{"formula": "cleavage of the Si–O bond by H₂SO₄ in water for the Si(OH)F₂-OSiH₃ cluster model of SiO₂", "case": "3 further explicit waters, etchant at 1 mol/L, its parts already together, associative path", "xc": "PBE0-D3(BJ)/SMD//B3LYP-D4", "remark": "this method missed its lab check; the change with temperature is unreliable", "log10 of the pseudo-first-order Eyring rate constant per bond in s⁻¹ at 80 °C and 1 mol/L preassociated etchant": 0.4, "log10 of the pseudo-first-order Eyring rate constant per bond in s⁻¹ at 160 °C and 1 mol/L preassociated etchant": 0.9}
{"formula": "a-SiBCN (8 at.% H, Si₂₈B₂₄N₅₄C₈H₁₀ supercell)", "case": "reaction Si-N + NH3 → Si-NH2 + H-N of one molecule with one Si-N bond, at one 1.75 Å bond picked as typical, with the attacked Si bonded to 4 N, and the leaving N to 3 Si at angles of 99° and 125° to the bond", "xc": "transition-state theory on r2SCAN+rVV10", "remark": "not checked against measurements; the glass is a bond-switching model; this glass's gap and easiest reactions may be those of defects; may be several orders of magnitude too high; the attacked bond doesn't fully break; no tunnelling or back reaction", "log₁₀ of the elementary-step rate constant in s⁻¹ once the molecule has reached the bond, at 25 °C": -68.2, "decadic logarithm of the rate in s⁻¹, normalised per bond, with the dissolved molecules in equilibrium with 1 bar of gas at 25 °C": -68.2}